Computed values

With DFT (PBEsol), we obtain for LuNbSe6 (Pm, monoclinic) a near-Fermi-level density of states (DOS, window half-width ≈ 0.2 eV) of 0.252 states/eV per atom.
Calculations on AlLaNbO6Pb (F-43m, cubic) with DFT (r2SCAN) yield a near-Fermi-level density of states (DOS, window half-width ≈ 0.2 eV) of 0.536 states/eV per atom.